DFT results

Crystal; Symmetry; Functional; Remark; Result
WMoC; P3m1, trigonal; revPBE; -; "basal-plane resistivity scaling figure of merit (ρ0λ) 9.084 10⁻¹⁶ Ω m²; bulk resistivity × MFP, c direction 6.447 10⁻¹⁶ Ω m²"
LiGaO2; I41/amd; PBEsol; without LO-TO splitting; maximum zone-center phonon frequency (no LO-TO splitting) 573 cm-1